Simulation summary

N_O in orthorhombic Hf0.5Zr0.5O2 between TiN(111) electrodes with 5.6 extra O per nm², mixed Ti/Zr site (3 Ti, 1 Zr), 1.3 Å from the electrode's outermost plane at interface 2, 6.3×10¹³ cm⁻² by LAK (remark: one site in one model; not checked against measurements) -> formation energy at the electrode's Fermi level (against N2 molecules and O2 molecules) 2.27 eV
interstitial H near the interface of pseudomorphic Si on Si0.75Ge0.25(001), 8.2 Å into the Si0.75Ge0.25 from interface 1, bonded to 2 Si at charge +1, bonded to 1 Si at charge -1 by r²SCAN (remark: one site in one model; the same calculation in HSE06 missed its lab check) -> transition level above valence band of Si0.75Ge0.25 (+1/-1) 0.32 eV
methylated amorphous SiO2 (a model of SiOCH), with 2.8 Si-CH3 and 1.4 OH per nm², carrying the product of C-H* + RuO4 → C-(RuO4·H)*, reaction RuO2(OH)(μ-O)* + H2 → RuHO(OH)2(μ-O)*, 10 Pa gas pressure, 1.45 nm² cell by transition-state theory on rev-vdW-DF2//r2SCAN+rVV10 (remark: not checked against measurements; one patch of a glass that a learned potential made; the slab may have a lower form) -> Arrhenius activation energy of the reaction from the adsorbed state (250 °C) 1.10 eV, log10 of the rate constant of the reaction from the adsorbed state in s⁻¹ (250 °C) 0.0, log10 of the reverse rate constant in s⁻¹ (250 °C) -2.4, log10 of the forward rate per site in s⁻¹, ignoring the reverse reaction (250 °C) -8.3
fcc Al(100) with one adsorbed C atom per cell, 128 Å² surface cell by PBEsol + Boltzmann transport (remark: the same calculation in r2SCAN missed its lab check) -> diffuseness 1 - p of electron scattering (share of drift momentum lost, 0 if specular) 0.366, added resistivity times thickness per surface of a thick film 3.88 μΩ cm nm, diffuse-scattering cross-section per defect 37.9 Å², rise in resistivity times thickness over the clean surface's, scaled to one defect per nm² 4.01 μΩ cm nm